r2SCAN+SOC predicts that NbMo4Pt2Al (space group No. 115) has a formation energy per atom of -0.25 eV/atom.

PET-MAD-S 1.6+D3(BJ) (machine-learned potential) gives Be4Mg3Se2Te5 (space group No. 160) a formation energy per atom of -0.74 eV/atom.

PBEsol predicts that Ba2Sr2Li3AgAs4 (space group No. 44) has a formation energy per atom of -0.96 eV/atom.

r2SCAN+D4 predicts that In4NPSbAs (space group No. 82) has a formation energy per atom of -0.19 eV/atom.